Computed values

Within G0W0+BSE, monoclinic yttrium niobium oxide (YNbO$_4$) [P2/c, No. 13] (lattice parameters set to InNbO$_4$ values) is found to have a ground-state direct-exciton binding energy of 0.839 eV and a 589 nm refractive index with excitonic contributions included of 2.215.

Within PBEsol, BaAg2SiS2Te2 [C2] (+2.4% biaxial strain in the (001) plane, other dimensions held) is found to have a lowest q = 0 optical phonon frequency ν$_{opt}$ (minus sign if imaginary) of -35.18 cm^-1.

Within MS1, BaH4O2BrCl [Cm] is found to have a volume per atom of 23 Å3/atom.

Within PET-OMat-S+D3(BJ) (machine-learned potential), orthorhombic OsPSb [Pmn2$_1$, No. 31] is found to have a ΔH$_f$ of -0.3 eV atom⁻¹.

monoclinic mercury copper oxide (HgCu$_3$O$_2$) [P2, No. 3] was studied in r2SCAN, where its ΔH$_f$ equals -0.4 eV atom⁻¹.

Nb2Co [I4/mmm] was studied in HSE06, where its ΔH$_f$ equals -0.1 eV atom⁻¹.

triclinic CsRb$_5$Au$_2$C$_8$N$_8$ [P1, No. 1] was studied in HISS+SOC (remark: doubtful: the cell isn't fully relaxed), where its volume per atom equals 23 Å3/atom.

Ga2AlTe3 [C2/m] (+2.4% uniaxial strain along [010]) was studied in rVV10 (remark: without LO-TO splitting), where its highest-frequency Γ mode without LO–TO splitting equals 347 cm^-1.

trigonal Zr$_3$STe$_5$ [P3m1, No. 156] was studied in r²SCAN+rVV10, where its density of states N(E) averaged over approximately E$_F$ ± 0.2 eV equals 0.199 states/eV per atom.

When TiO2 (TiO2(B)) is measured, the band gap is 3.0 eV (n-type). Within HSE06, baddeleyite TiO$_2$ ([100]–[010] shear strain: +4.5%) is found to have a calculated energy band gap of 3.8 eV.

trigonal SnPtS$_2$Se$_2$ [P-3m1, No. 164] (biaxially strained by +1% in the (0001) plane) was studied in r²SCAN+D3(BJ), where its strain energy E$_s$ equals 2.212 meV/atom and its ⟨σ$_∥$⟩ (tension positive) equals 1.561 GPa.

ZrAl2B6 [R-3m] was studied in r2SCAN, where its density ρ equals 4.172 g/cm^3, its average nearest-neighbor distance equals 1.985 Å, its unit cell dimension a equals 5.241 Å, its lattice constant c equals 10.54 Å, its mean Zr–neighbor distance (12 nearest neighbors) equals 2.480 Å and its mean Al–neighbor distance (12 nearest neighbors) equals 2.477 Å.